Computed values

With PBEsol, we obtain for Co<sub>2</sub>PCl in P3m1 a formation energy per atom of -0.12 eV atom⁻¹.